N-decorated V_O near the interface between amorphous HfO<sub>2</sub> and monolayer MoS<sub>2</sub>, 1.1 Å from interface 1 on the amorphous HfO<sub>2</sub> side | HISS (remark: one site in one model; a metastable level in HSE06; the defect moves or rebonds away from this site; the same calculation in HSE06 missed its lab check) | (+3/+2) charge transition level above the VBM of monolayer MoS<sub>2</sub>: 0.93 eV
interstitial hydrogen close to the interface of a-SiO<sub>2</sub> on 1L MoS<sub>2</sub>, 0.4 Å on the monolayer MoS<sub>2</sub> side of interface 1, bonded to 1 oxygen at charge +1 but to 1 sulfur at charge -1 | HSE06+D3(BJ) (remark: one site in one model; this method missed its lab check) | (0/-1) charge transition level above the VBM of monolayer MoS<sub>2</sub>: 1.77 eV | depth of the (0/-1) trap level below the conduction band edge of monolayer MoS<sub>2</sub>: 0.35 eV | (0/-1) charge transition level above the a-SiO<sub>2</sub> VBM: 4.47 eV | trap level (0/-1) below E<sub>C</sub> of a-SiO<sub>2</sub>: 3.00 eV
H-decorated V_S near the interface between amorphous Al<sub>2</sub>O<sub>3</sub> and monolayer MoS<sub>2</sub>, z = 1.5 Å into the MoS<sub>2</sub> monolayer, with z = 0 at interface 1 | HSE06+D3(BJ) (remark: one site in one model; one charge is only metastable; this method missed its lab check) | (-1/-2) charge transition level above the VBM of monolayer MoS<sub>2</sub>: 2.43 eV